First-principles data

| compound | case | functional | remark | result |
|---|---|---|---|---|
| bare W(110) | reaction Hf(NMe2)4 → Hf(NMe2)3* + NMe2* (Hf(NMe2)4 = tetrakis(dimethylamido)hafnium) at a full inhibitor layer of acetone (bound by acetone → C3H5O* + ½ H2; 4.7 per nm²), less one molecule per cell,, 1.48 nm² cell, gas at 10 Pa | transition-state theory on optB88-vdW//r2SCAN+rVV10 | not checked against measurements; from a constrained structure, not a true saddle; the product can fall back, so it assumes a further step that takes 1 s; with estimated vibrations | log10 of the net turnover frequency in s⁻¹ at 150 °C, neglecting competing reactions -12.0; log10 of the net turnover frequency in s⁻¹ at 250 °C, neglecting competing reactions -13.5; log10 of the net turnover frequency in s⁻¹ at 350 °C, neglecting competing reactions -14.5 |
| α-cristobalite SiO₂(101) surface with a single-silanol density of 4.9 nm⁻² | reaction Ru(tmm)(CO)3 → Ru(tmm)(CO)2* + CO (Ru(tmm)(CO)3 = tricarbonyl(trimethylenemethane)ruthenium), 1.63 nm² supercell | optB88-vdW//r2SCAN+rVV10 | not checked against measurements | ΔE_r for forming the adsorbed products from the non-interacting reactants 0.67 eV; ΔE_r for non-interacting reactants going to non-interacting products 0.75 eV; by-product desorption energy 0.09 eV |
| amorphous HfO₂ surface bearing 6.7 OH groups per nm² | reaction [C6H6N]* + Hf(OiPr)4 → OiPr* + [C6H6N]Hf(OiPr)3 (Hf(OiPr)4 = tetraisopropoxohafnium) at a full inhibitor layer of aniline (bound by aniline + OH* → C6H6N* + H2O; 4.2 per nm²), 1.19 nm² supercell | optB88-vdW//r2SCAN+rVV10 | not checked against measurements; one patch of a glass that a learned potential made | ΔE_r for forming the adsorbed products from the non-interacting reactants -0.74 eV |
| bare Ru(0001) slab | reaction HfCl4 → HfCl3* + Cl* at a full inhibitor layer of 1,2-ethanedithiol (bound by ethanedithiol → C2H5S2* + ½ H2; 3.2 per nm²), less one molecule per cell,, 1.57 nm² supercell | rev-vdW-DF2//r2SCAN+rVV10 | not checked against measurements | ΔE_r for forming the adsorbed products from the non-interacting reactants -2.62 eV |